Computed values

| Crystal | Space group | Case | Method | Remark | Result |
|---|---|---|---|---|---|
| Mg4STe3 | Pmn2_1 | F dopant on a Te site (F_Te), 2a position with (x, y, z) = (0, 0.16, 0.61) | HSE06 | further charges may be stable | transition level above valence band (+1/-1) 2.50 eV; transition level below conduction band (+1/-1) 0.83 eV |
| S7Sb2Ta2 | Imm2 | Cl dopant on a S site (Cl_S), Wyckoff position 4d (0, 0.39, 0.58) | DD-RSH-CAM | further charges may be stable | transition level above valence band (+1/0) 0.65 eV; transition level below conduction band (+1/0) 0.01 eV |
| fluorite CaF2 | - | H interstitial complexed with a Na dopant on a Ca site (H_i–Na_Ca) | HSE06 | - | transition level above valence band (+1/0) 0.76 eV; transition level below conduction band (+1/0) 8.69 eV; transition level above valence band (0/-2) 6.75 eV; transition level below conduction band (0/-2) 2.70 eV |
| H-LaBO3 | P21/m | Zr on La's site | r2SCAN with HSE06 band edges | further charges may be stable | transition level above valence band (+1/0) 4.87 eV; transition level below conduction band (+1/0) 1.38 eV; transition level above valence band (0/-1) 5.38 eV; transition level below conduction band (0/-1) 0.87 eV; transition level above valence band (-1/-3) 5.50 eV; transition level below conduction band (-1/-3) 0.75 eV |
| hexagonal GaN | - | F interstitial complexed with a Li dopant on a Ga site (F_i–Li_Ga) | r²SCAN | Li_Ga–F_i can rearrange into a lower defect | transition level above valence band (-1/-2) 1.39 eV; transition level above valence band (-2/-3) 1.85 eV |
| CdCsO9P3 | Pnma | H interstitial (H_i) | r2SCAN with HSE06 band edges | - | transition level above valence band (+1/-1) 3.85 eV; transition level below conduction band (+1/-1) 2.57 eV |
| monoclinic InSe | C2/m | Sb dopant on a Se site (Sb_Se) | HSE06 | - | transition level above valence band (+3/+1) 0.12 eV; transition level below conduction band (+3/+1) 1.45 eV; transition level above valence band (+1/-1) 0.42 eV; transition level below conduction band (+1/-1) 1.16 eV |
| fibrous red P | P-1 | interstitial H | r2SCAN+rVV10 with HSE06 band edges | - | transition level above valence band (+1/-1) 1.56 eV; transition level below conduction band (+1/-1) 0.78 eV |
| Ga2GeSe | I-42d | Ge self-interstitial (Ge_i) | HSE06 | - | transition level above valence band (+2/+1) 0.78 eV; transition level below conduction band (+2/+1) 0.42 eV; transition level above valence band (+1/0) 0.80 eV; transition level below conduction band (+1/0) 0.40 eV; transition level above valence band (0/-2) 1.06 eV; transition level below conduction band (0/-2) 0.14 eV |
| PrHo3S6 | P21/m | Ho on Pr's site | HSE06 | 4f levels left out | transition level above valence band (+2/0) 0.16 eV; transition level below conduction band (+2/0) 1.63 eV |
| rutile O2Sn | P4_2/mnm | missing O atom complexed with a Sb dopant on a Sn site (V_O–Sb_Sn) | HSE06 | - | transition level above valence band (+3/+1) 1.61 eV; transition level below conduction band (+3/+1) 1.23 eV |
| SmOF | R-3m | interstitial Sm | DD-RSH-CAM | 4f levels left out | transition level above valence band (+3/+2) 4.90 eV; transition level below conduction band (+3/+2) 3.09 eV; transition level above valence band (+2/+1) 5.30 eV; transition level below conduction band (+2/+1) 2.70 eV; transition level above valence band (+1/0) 6.39 eV; transition level below conduction band (+1/0) 1.61 eV |
| O2RbY | R-3m | Cr dopant on an Y site (Cr_Y) | r2SCAN with HSE06 band edges | - | transition level above valence band (+3/+2) 0.92 eV; transition level below conduction band (+3/+2) 4.24 eV; transition level above valence band (+2/+1) 1.39 eV; transition level below conduction band (+2/+1) 3.77 eV; transition level above valence band (+1/0) 1.90 eV; transition level below conduction band (+1/0) 3.26 eV |
| BiO4Sc | Cmmm | Zr dopant on a Sc site (Zr_Sc) | HSE06 | further charges may be stable | transition level above valence band (+1/0) 1.74 eV; transition level below conduction band (+1/0) 0.01 eV |
| C20H4F10O6 | P2_1/c | missing F atom (V_F), at (0.1, 0.03, 0.67) on a 4e lattice site | r2SCAN+rVV10 with HSE06 band edges | - | transition level above valence band (+1/0) 0.49 eV; transition level below conduction band (+1/0) 4.17 eV; transition level above valence band (0/-1) 3.25 eV; transition level below conduction band (0/-1) 1.41 eV |
| fluoroperovskite CaCsF3 | - | H interstitial (H_i) | r2SCAN with HSE06 band edges | - | transition level above valence band (+1/-1) 6.11 eV; transition level below conduction band (+1/-1) 3.13 eV |
| As2CaMg2 | P-3m1 | Li dopant on a Mg site (Li_Mg) | HSE06 | - | transition level above valence band (0/-1) 0.03 eV; transition level below conduction band (0/-1) 1.88 eV |
| CaO6Y2Zr | R3 | F dopant on an O site (F_O), Wyck. 9b, frac. coords. 0.06 0.67 0.27 | r2SCAN with HSE06 band edges | further charges may be stable | transition level above valence band (+1/0) 5.22 eV; transition level below conduction band (+1/0) 1.01 eV |
| AsRuTe | P2_1/c | N dopant on a Te site (N_Te) | r2SCAN with HSE06 band edges | - | transition level above valence band (+3/+2) 0.59 eV; transition level below conduction band (+3/+2) 1.05 eV; transition level above valence band (+2/+1) 0.66 eV; transition level below conduction band (+2/+1) 0.98 eV; transition level above valence band (+1/-1) 0.93 eV; transition level below conduction band (+1/-1) 0.71 eV |
| BeCdSe2 | Pna2_1 | N dopant on a Se site (N_Se), 4a position with (x, y, z) = (0.05, 0.6, 0.66) | r2SCAN with HSE06 band edges | - | transition level above valence band (+1/-1) 0.20 eV; transition level below conduction band (+1/-1) 2.62 eV |
| rutile O2Ti | P4_2/mnm | Mg dopant on a Ti site complexed with a Ga dopant on a Ti site (Mg_Ti–Ga_Ti) | r²SCAN | sensitive to the host's soft mode; Ga_Ti–Mg_Ti(0) may not be converged | transition level above valence band (0/-3) -0.38 eV |
| AgKO | I4/mmm | Ba dopant on a K site (Ba_K) | r2SCAN with HSE06 band edges | further charges may be stable | transition level above valence band (+1/0) 2.89 eV; transition level below conduction band (+1/0) 0.04 eV |
| Al2Cu2SSe3 | C2 | F dopant on a S site (F_S) | HSE06 | - | transition level above valence band (+1/-1) 1.90 eV; transition level below conduction band (+1/-1) 0.56 eV |
| orthorhombic GaLaO3 | - | missing La atom (V_La) | HSE06 | - | transition level above valence band (+1/-3) 1.26 eV; transition level below conduction band (+1/-3) 4.15 eV |